DFT results

compound  space group  system  method  result
diamond cubic elemental silicon  -  substitutional platinum (Pt_Si)  DD-RSH-CAM  distance from the Pt atom to its nearest neighbour, Si (charge +1) 2.36 Å; displacement of the Pt atom from the lattice site (charge +1) 0.07 Å; distance from the Pt atom to its nearest neighbour, Si (charge 0) 2.32 Å; displacement of the Pt atom from the lattice site (charge 0) 0.21 Å
4H-carborundum  #186  platinum substitutional on carbon (Pt_C), Wyckoff 2a site, 4-fold coordinated by Si, mean neighbour distance 1.89 Å  r2SCAN  distance from the Pt atom to its nearest neighbour, Si (charge 0) 2.24 Å; displacement of the Pt atom from the lattice site (charge 0) 0.45 Å